HSE06 gives CsLaTeS (space group P1) a calculated band gap of 2.59 eV.
HSE12s predicts that the (110) surface of Ta3NbC (space group C2/m) (9.4 Å film) has a calculated band gap of 0.00 eV.
BEEF-vdW gives a neutral Pt-on-Y antisite in Y2Pt9Ag (space group P4/mmm) (24-atom cell, from the pure elements) (remark: doubtful: it includes the strain energy of another functional's geometry) a defect formation energy of 3.89 eV.
PET-OMat-S (machine-learned potential) predicts that Cr5W (space group #12) has a ΔHf of 0.05 eV per atom.
PBEsol predicts that a V_Co^{×} center in Co2RhNb8Sb4 (space group #121) (30-atom cell) has a near-Fermi-level density of states (DOS, window half-width ≈ 0.4 eV) of 0.781 states/eV per atom.
r2SCAN gives a neutral Zr vacancy in ZrTa2 (space group Fd-3m) (24-atom cell, Ta-rich) a defect formation energy of 4.31 eV.
r2SCAN predicts that a neutral K vacancy (9-fold site) in K7TaAs4 (space group Pmn21) (24-atom cell, from the pure elements) has a defect formation energy of 1.10 eV.
HSE06 gives the (110) face of Al8Rh (space group #139) (11.9 Å film) a work function Φ of 4.66 eV.
r²SCAN+D3(BJ) predicts that Nb substituting for Zr (next to 6 Se) in Zr2TiS2Se4 (space group P3m1) (1 in 8) has a substitution energy of 1.92 eV.
LDA predicts that the (110) face of AlCuIrZr (space group #216) (4.4 Å film) has a work function Φ of 3.57 eV.
HSE06 predicts that GaAlLa2Ca2S8 (space group #6) has a ΔHf of -1.83 eV per atom.
HISS predicts that a sheet of WSSe (space group Pm) (4 layers) (remark: doubtful) has a VBM depth below vacuum of 5.57 eV.
r2SCAN gives the (100) surface of BaSr3Sb2O (space group I4mm) (9.9 Å film) an average nearest-neighbor distance of 2.840 Å, a film thickness t from the outermost nuclear positions of 7.974 Å and a minimum nearest-neighbour distance of 2.432 Å.
r²SCAN+D4 gives the (100) face of CuThPO (space group #129) (5.8 Å film) a surface energy σ of 1.85 J m⁻².
HISS predicts that a V_Mg^{×} center in Zr3Mg (space group #59) (32-atom cell) has a near-Fermi-level density of states (DOS, window half-width ≈ 0.4 eV) of 0.809 states/eV per atom.
r2SCAN gives a Cd_Ga center in AlGa2CuSr (space group #119) (1 in 10) a substitution energy of 0.65 eV.
PET-OMat-S (machine-learned potential) predicts that a neutral N interstitial in Pt3Se4 (space group R-3m) (28-atom cell, Se-rich) (remark: doubtful: it includes the strain energy of another functional's geometry) has a defect formation energy of 3.29 eV.
r2SCAN gives Sn2Ni2Sb (space group #2) a near-Fermi-level density of states (DOS, window half-width ≈ 0.4 eV) of 0.433 states/eV per atom.
GFN1-xTB (tight binding) predicts that Cu6Ni (space group #2) has a volume per atom of 13.7 Å^3/atom.
r2SCAN gives Ir6MnTi5 (space group #71) a length of lattice vector a of 4.170 Å, a b of 6.882 Å and a unit-cell parameter c of 12.35 Å.
MS-PBEl predicts that Cd5Mg3Si4 (space group #215) (remark: doubtful) has a RI at 589 nm of 5.410 and a RI at 193 nm of 0.456.
HISS gives the (110) face of NiMoTiHf (space group #216) (8.8 Å film) (remark: doubtful: it includes the strain energy of another functional's geometry) a surface energy σ of 2.41 J m⁻².
PBEsol predicts that a V_La^{×} center (site 3 of 5) in ScY3La12 (space group #123) (32-atom cell) has a near-Fermi-level density of states (DOS, window half-width ≈ 0.4 eV) of 1.490 states/eV per atom.
WC predicts that the (010) surface of BaMg2S3 (space group Immm) (12.9 Å film) has a calculated band gap of 1.72 eV.
r²SCAN+rVV10 gives a Nb_Pt center in Pt2SnTiSe8 (space group #2) (1 in 4) a near-Fermi-level density of states (DOS, window half-width ≈ 0.4 eV) of 0.212 states/eV per atom.
HSEsol predicts that the (010) face of LiSeAsS (space group #8) (7.9 Å film) has a calculated band gap of 1.18 eV.
LDA predicts that the (110) face of Cu2Mg2Ca (space group #36) (8.1 Å film) (remark: doubtful: it includes the strain energy of another functional's geometry) has a surface energy σ of 1.04 J m⁻².
PBEsol gives SnSr3Te4 (space group #25) a volume per atom of 35.2 Å^3/atom.
TASK predicts that TlYP2Se6 (space group #4) has a calculated largest energy gap near the Fermi level of 2.452 eV and a calculated ε(lowest unoccupied) − ε(highest occupied) of 2.452 eV.
r2SCAN predicts that the (100) face of Ir2Si (space group #62) (10.5 Å film) has a near-Fermi-level density of states (DOS, window half-width ≈ 0.2 eV) of 0.612 states/eV per atom.
OFR2 predicts that a Te_Hf^{×} center in ZrHfCTe (space group #164) (32-atom cell, from the pure elements) (remark: doubtful: it includes the strain energy of another functional's geometry) has a defect formation energy of 5.55 eV.
r²SCAN+rVV10 gives a S_O center (site 1 of 2) in TaCa2Na3O6 (space group #70) (1 in 12) a substitution energy of 3.31 eV.